Calculated properties

Crystal	Space group	System	Method	Remark	Hole mass (harmonic mean over directions) [m_e]
orthorhombic AlTaO4 (aluminum tantalate)	#36	+0.75% biaxial strain parallel to (001)	GGA-PBEsol	doubtful	1.175